First-principles data

[ωB97X] Cs₂MoOBr₅ (space group I4mm, tetragonal): highest spin moment of any atom = 0.928 Bohr magnetons
[HSEsol] HfFe2 (space group Fd-3m), spins tetrahedral: highest spin moment of any atom = 2.575 Bohr magnetons
[HSE06+D3(BJ)] W₃VS₇Te (space group P3m1, trigonal), alternating spin-up and spin-down (101̄0) planes: highest spin moment of any atom = 0.695 Bohr magnetons
[HSE06] Sr₂NiO₂Cl₂ (space group I4/mmm, tetragonal), alternating spin-up and spin-down (001) planes (remark: doubtful: the run may have ended in a false, metastable or unconverged electronic or spin state): highest spin moment of any atom = 0.002 Bohr magnetons
[r2SCAN] Mn₂GeBr₆ (space group P3̄1c, trigonal): highest spin moment of any atom = 4.409 Bohr magnetons
[HSE06] ordered VS₀.₅Se₁.₅ (space group Pmn2₁, orthorhombic), (001) biaxial strain, ε = -1.5%: highest spin moment of any atom = 1.436 Bohr magnetons
[HSE06] LaCoNb₂O₇Br (space group P4/mmm, tetragonal), (001) in-plane biaxial strain of +1.5%, no out-of-plane cell relaxation: highest spin moment of any atom = 2.709 Bohr magnetons
[TASK] stannite CuMn₂InSe₄: highest spin moment of any atom = 4.431 Bohr magnetons
[B1WC] Rb₃CrH₆ (space group Fm3̄m, cubic): highest spin moment of any atom = 2.946 Bohr magnetons
[LDA+U] MnCl3 (space group R-3): highest spin moment of any atom = 3.824 Bohr magnetons
[HSE06] ScMnAsO (space group P4/nmm, tetragonal), up-down-up-down spin configuration: highest spin moment of any atom = 3.891 Bohr magnetons
[r2SCAN] LiLa₂FeO₆ (space group R3̄, rhombohedral), (112̄0) in-plane biaxial strain of -3%, no out-of-plane cell relaxation (remark: not the ground state): highest spin moment of any atom = 2.398 Bohr magnetons, E_strain = 22.66 meV atom⁻¹, ⟨σ∥⟩ (tension positive) = -11.78 GPa